First-principles data

formula  case  functional  remark  shortest nonbonded distance from adsorbate H to surface C [Å]  largest change in F-H bond length on adsorption [Å]
HF on the bare, symmetric-dimer (2×1)-reconstructed diamond(100) surface  molecular adsorption, coverage 0.99 nm⁻²  r2SCAN+rVV10  a lower magnetic state wasn't used  2.09  0.013